Calculated properties

Compound	Symmetry	Case	Theory	Remark	Formation enthalpy [eV]
NaTi₅Se₈	C2/m, no. 12	neutral Naᵢ defect, 28-atom cell, from the pure elements	LDA	doubtful: it includes the strain energy of another functional's geometry	-0.91
Pb₅CdS₃Se₃	Pmm2, no. 25	neutral V_{Pb} defect (site 4 of 5), 24-atom cell, from the pure elements	HSE06	doubtful: it includes the strain energy of another functional's geometry	2.54
ZrNi4Ga	F-43m	neutral Ga-on-Zr antisite, 24-atom cell, from the pure elements	OFR2	doubtful: it includes the strain energy of another functional's geometry	1.80
Ga4B3P7	Cm	neutral P vacancy (site 2 of 7), 42-atom cell, from the pure elements	HSE06	doubtful: it includes the strain energy of another functional's geometry	3.49
Ta₄VCrC₄	R3̄m, no. 166	neutral Hᵢ defect, 40-atom cell, from the pure elements	PBEsol	-	-0.13
MgSc₂RuC	P4/mmm, no. 123	neutral Mgᵢ defect, 30-atom cell, from the pure elements	GAM	doubtful: it includes the strain energy of another functional's geometry	5.85
Pt₃Cu₂Al₁₀	I4/mmm, no. 139	neutral Hᵢ defect, 30-atom cell, from the pure elements	HSE06	doubtful: it includes the strain energy of another functional's geometry	0.56
TiNbW₂N₄	Pmm2, no. 25	neutral V_{W} defect (site 1 of 2), 32-atom cell, from the pure elements	PBEsol	-	0.24
NbSnS2Se2	P-3m1	neutral S interstitial, 24-atom cell, from the pure elements	MS1	doubtful: it includes the strain energy of another functional's geometry	1.52
In₃GaSb₄	C2, no. 5	neutral Sbᵢ defect, 24-atom cell, from the pure elements	OFR2	doubtful: it includes the strain energy of another functional's geometry	0.71
Sc₁₂TiIn₃	P4/mmm, no. 123	neutral Ti_{Sc} defect (site 3 of 5), 32-atom cell, from the pure elements	MACE-MPA-0 (machine-learned potential)	-	0.45
Ti2MnRh2CuGa2	P-4m2	neutral Mn-on-Rh antisite (8-fold site), 32-atom cell, from the pure elements	SevenNet-0 (machine-learned potential)	-	1.16
Ti₅VAu₂	P4̄m2, no. 115	neutral v_{Au} defect, 32-atom cell, from the pure elements	SevenNet-l3i5 (machine-learned potential)	-	3.16
YScFe2CGe2	Cm	neutral Y interstitial, 28-atom cell, from the pure elements	r²SCAN	-	4.27
Ca₂CoPtN	P4/mmm, no. 123	neutral V_{Co} defect, 30-atom cell, from the pure elements	r2SCAN+rVV10	doubtful: it includes the strain energy of another functional's geometry	0.77
Rh₂Sb	Pnma, no. 62	neutral V_{Sb} defect, 24-atom cell, Rh-rich	PBEsol	-	2.43
Cu2HgSnSe3Te	Cm	neutral Sn-on-Hg antisite, 32-atom cell, from the pure elements	PBEsol	-	0.51
In7P6Sb	R3m	neutral P interstitial, 42-atom cell, from the pure elements	r²SCAN	-	2.48
Si₈CGe₇	Cm, no. 8	neutral Ge_{Si} defect (site 3 of 6), 32-atom cell, from the pure elements	r²SCAN	-	0.13
CsSbCl₆	R3̄, no. 148	neutral V_{Cl} defect, 32-atom cell, from the pure elements	rMS-RPBEl	doubtful: it includes the strain energy of another functional's geometry	0.96
Sn2Ge2S3Se5	P3m1	neutral Sn-on-Ge antisite (next to 6 Se), 36-atom cell, from the pure elements	HSE06+D3(BJ)	doubtful: it includes the strain energy of another functional's geometry	-0.84
Ga₅AlSn	P4/mmm, no. 123	neutral Cᵢ defect, 28-atom cell, from the pure elements	r²SCAN	doubtful	4.89
Fe₃Ni₂₀B₆	Fm3̄m, no. 225	neutral V_{B} defect, 29-atom cell, from the pure elements	r²SCAN	-	1.83
Ti₂AgAl₃	R3̄m, no. 166	neutral V_{Al} defect, 24-atom cell, from the pure elements	PBEsol	-	1.92